Calculations on a Si dangling bond (backed by two N and one O) with added Cl near the interface of SiO2 on Si3N4 (d_int = 0.7 Å (in a-Si₃N₄, from interface #2)) with HISS (remark: one site in one model; shallow levels aren't counted; a lower structure may be missing) yield a stable defect charge from VBM to CBM of amorphous Si₃N₄ of 0.00 e.